Simulation summary

According to PET-OMat-S+D3(BJ) (machine-learned potential), Al2AsSb in P3m1 has a B0 of 62 GPa.
According to PBEsol, bcc columbium has a B0 of 183 GPa. Measurements on Nb (Im-3m) find a bulk modulus of 170 GPa (bcc).
According to PBE, Hg2SeTe in P-4m2 has a B0 of 38 GPa.
At the MACE-MPA-0 (machine-learned potential) level, Al2Co6C in No. 123 shows a B0 of 201 GPa.